Task: estimate the HSE06@PBE result for LiAlS2(11-20) surface (space group #160) (9.5 Å thin film).
Answer: electron affinity (EA) 3.5 eV

Q: What does DFT (PBEsol) give for the (10-11) surface of RhCo (space group R-3m) (4.5 Å film)?
A: The electronic DOS in a window of about ±0.2 eV centered on the Fermi energy is 1.318 states/eV per atom, the spin polarization near EF is -15.29 % and the largest single-site spin moment (m_max) is 1.863 Bohr magnetons.

Task: estimate the DFT (PBEsol) result for SrSi2(001) surface (space group #212) (8.1 Å thin film).
Answer: electron work function 3.6 eV

Q: What does DFT (PBEsol) give for CoNi3B2 (space group Fmm2) (remark: doubtful: it includes the strain energy of another functional's geometry)?
A: The heat of formation is -0.4 eV atom⁻¹.

Task: estimate the hybrid DFT (HSE06) result for Bi substituting for Te (next to 2 Cd, 1 Mg and 1 Zn) in MgCd2ZnTe4 (space group Amm2) (1 in 16).
Answer: theoretical largest energy gap near the Fermi level 0.805 eV and largest single-site spin moment (m_max) 0.261 Bohr magnetons

Q: What does DFT (PBE) give for La9Pd4Pt2 (space group #1)?
A: The electronic DOS in a window of about ±0.4 eV centered on the Fermi energy is 1.050 states/eV per atom.

Q: What does LAK give for TaVN2 (space group #174) (remark: doubtful: it includes the strain energy of another functional's geometry)?
A: The heat of formation is -1.2 eV atom⁻¹.

Q: What does DFT (r2SCAN) give for PtPdNi2Si2Ge2 (space group Pm)?
A: The cell volume per atom is 14 Å3/atom.

Task: estimate the DFT (r2SCAN) result for La replacing Zr (La_Zr) in HfZrO4 (space group #7) (1/4 substitution).
Answer: theoretical largest energy gap near the Fermi level 3.817 eV and theoretical highest occupied to lowest unoccupied eigenvalue gap 0.664 eV

Task: estimate the DFT (PBEsol) result for BiSbSeTe2 (space group #12).
Answer: theoretical energy band gap 0.0 eV

Task: estimate the DFT (PBEsol) result for N replacing O (N_O) in argutite (GeO2) (1/16 substitution).
Answer: substitution energy E_sub 4.3 eV

Task: estimate the optB86b-vdW result for a sheet of YBi2SbS6 (space group Cm) (2 layers).
Answer: theoretical energy band gap 0.8 eV

Q: What does DFT (PBE) give for W3Mo(010) surface (space group #65) (8.9 Å thin film) (remark: doubtful: it includes the strain energy of another functional's geometry)?
A: The γ_surf is 3.1 J m⁻².

Q: What does revPBE give for Si replacing P (Si_P) (next to 3 Ag and 6 Ca) in Ca3Ag3P2Bi (space group #143) (1/6 substitution) (remark: doubtful: it includes the strain energy of another functional's geometry)?
A: The substitution energy E_sub is 1.5 eV.

Q: What does r2SCAN+D4 give for K4BrCl3 (space group Im-3m)?
A: The heat of formation is -2.2 eV atom⁻¹.

When K (bcc, Im-3m) is measured, the work function is 2.24 eV.
Q: What does DFT (r2SCAN) give for the (111) surface of K (space group Im-3m) (7.6 Å film)?
A: The electron work function is 2.1 eV.

Task: estimate the PBE+D3(BJ) result for a neutral Cu vacancy in Sn3CuO4 (space group P4mm) (32-atom cell).
Answer: electronic DOS in a window of about ±0.4 eV centered on the Fermi energy 0.229 states/eV per atom

Q: What does DFT (LDA) give for a neutral Hf vacancy defect (Vac_Hf) in HfZr2Se6 (space group #164) (36-atom supercell)?
A: The largest single-site spin moment (m_max) is 0.001 Bohr magnetons.

Q: What does DFT (PBEsol) give for MgCdO2 (space group #156)?
A: The mass density is 4.993 g/cm^3, the mean nearest-neighbour distance is 2.026 angstrom, the avg. distance from Cd to its 4 NNs is 2.173 angstrom and the avg. distance from Mg to its 4 NNs is 2.015 angstrom.

Task: estimate the LAK result for a neutral O vacancy defect (Vac_O) (4-fold site) in Hf2ZrTiO8 (space group #121) (24 atoms per supercell, pure elements as reference) (remark: doubtful: it includes the strain energy of another functional's geometry).
Answer: defect formation energy 6.0 eV

Q: What does SCAN give for a sheet of PbSnSe3?
A: The electronic DOS in a window of about ±0.4 eV centered on the Fermi energy is 0.314 states/eV per atom.

Task: estimate the hybrid DFT (HSE06) result for WMoSe3Te (space group #156).
Answer: theoretical largest energy gap near the Fermi level 1.125 eV and theoretical highest occupied to lowest unoccupied eigenvalue gap 1.125 eV

Task: estimate the LDA+SOC result for WMoSe2S2 (space group #156).
Answer: GH 44.86 GPa, VRH Young's modulus 107.2 GPa and Voigt-Reuss-Hill Poisson ratio ν_VRH 0.196

Q: What does DFT (PBE) give for the (010) surface of Sb2SSeTe (space group P21/m) (8.1 Å film)?
A: The γ_surf is 0.2 J m⁻².